Calculated properties

HSE06 on r²SCAN geometries gives an O atom (bonded to 1 In and 2 Ga; 2.80 Å from the defect) at an O vacancy (charge +2; the missing O was bonded to 1 In, 2 Ga and 1 Zn; nearest metals Ga at 2.3 Å, In at 2.4 Å, Ga at 2.5 Å, Ga at 2.8 Å and Zn at 2.9 Å) in amorphous InGaZnO4 (remark: such values missed their lab check; a learned potential made the glass) a ¹⁷O C_Q of 6.04 MHz.

PBEsol ΔSCF on r²SCAN geometries predicts that antimony incorporated on the silicon sublattice in alpha-quartz silicon(IV) oxide (charge +1, atom: O with 1 Si at 1.67 Å and 1 Sb at 1.85 Å, 1.9 Å from the defect) (remark: such values missed their lab check) has an O 1s BE shift vs. pristine crystal of 1.40 eV.